First-principles data

Formula & Case & Theory & Transition-state Bader charge of the reacting Ru atom [e] & Transition-state Bader charge of the reacting Si atom [e] & Transition-state Bader charge of the reacting N atom [e] \\
\hline
Ru(0001) slab carrying a complete H adlayer in the fcc hollows & reaction SiMe3(NMe2) → SiMe3* + NMe2* (SiMe3(NMe2) = (dimethylamino)trimethylsilane), simulation cell cross-section 1.01 nm² & r2SCAN+rVV10 & 0.41 & 2.78 & -1.02 \\